* bare (-111) surface of monoclinic HfO2, band of the rock of CH3 bonded to Si (the 3rd highest in wavenumber of 3 such; one mode per cell) at the reacting site after the step SiMe3(NMe2) → SiMe3* + NMe2*, 1.3 nm² cell: rev-vdW-DF2 (remark: not checked against measurements; the product may have lower forms) per-cell infrared absorption intensity for light polarized normal to the surface 0.1 km/mol
* OH-terminated α-cristobalite SiO2(101) bearing 4.9 single Si–OH groups per square nanometer, O atom (in C2H5OSb; bonded to C and Sb) of the adsorbed product of the step O-Sb(OEt)2* + H → O-Sb(OEt)* + EtOH (earlier: Sb(OEt)3 binds at O-H and loses OEt as EtOH), coverage 0.61 per nm²: r2SCAN ΔSCF on r2SCAN+rVV10 geometries (remark: not checked against measurements; the product may have lower forms; less sure, as electrons probably drifted into a level that the hole pulls down) core-level O 1s binding-energy shift (relative to O bonded to C and Sb in gaseous Sb(OEt)3) -0.25 eV, final-state (screening) part of the O 1s shift (relative to O bonded to C and Sb in gaseous Sb(OEt)3) -0.66 eV